Simulation summary

monoclinic hafnium oxide, substitutional aluminum impurity at the hafnium site neighboring hydrogen in an interstitial position, charge -1, spin 1/2, about C1 symmetry, nucleus: Hf with 7 O at 2.05 to 2.36 Å and 1 H at 2.56 Å, with the most spin
functional: r²SCAN on HSE06 geometries
remark: hardly checked against measurements for such a metal; this charge is never the stable one; the orbital term is left out, and may be large; the isotropic part lacks core polarization
isotropic hyperfine coupling constant of ¹⁷⁷Hf: -19.5 MHz
¹⁷⁷Hf dipolar HFC A$_{dip}$ (A∥ = A$_{iso}$ + 2A_dip): 5.00 MHz